First-principles data

Compound & Symmetry & Theory & Volume [Å³ per atom] \\
\hline
tetragonal Hf2SiGeO8 & I-4m2, tetragonal & optB88-vdW & 11.5 \\